DFT results

Q: What does DD-PBE0 on HSE06 geometries give for the complex formed by a vanadium-on-silicon substitution and a beryllium-on-silicon substitution in 4H-CSi (P6₃mc) (4H, charge 0, S = 1/2, hexagonal and quasi-cubic Si sites, approx. C1 symmetry)?
A: The combined contribution of all beryllium atoms to the net spin magnetisation is 0.06 electrons, the combined contribution of all carbon atoms to the net spin magnetisation is 0.88 electrons, the combined contribution of all silicon atoms to the net spin magnetisation is 0.05 electrons and the combined contribution of all vanadium atoms to the net spin magnetisation is 0.01 electrons.

Q: What does PBEsol on HSE06 geometries give for the S_{C}–Be_{C} pair in cubic diamond (C) (spin-1/2 center with charge -1, near-Cs symmetry)?
A: The combined contribution of all beryllium atoms to the net spin magnetisation is 0.01 electrons, the combined contribution of all carbon atoms to the net spin magnetisation is 0.78 electrons and the combined contribution of all sulfur atoms to the net spin magnetisation is 0.21 electrons.